Computed values

We ran PBEsol on BAl3N4 (P-43m) and found that its atomic volume is 9.2 A^3/atom.
When Au₅CuNi₂ (#10) is calculated with LDA, the atomic volume is 14.4 A^3/atom.
When ordered Al₀.₇₅Ga₀.₂₅Sb (#215) is calculated with PBE+D3(BJ), the atomic volume is 29.1 A^3/atom.
When MgZnSe2 (Cm) is calculated with PET-OMat-S+D3(BJ) (machine-learned potential), the atomic volume is 24.3 A^3/atom.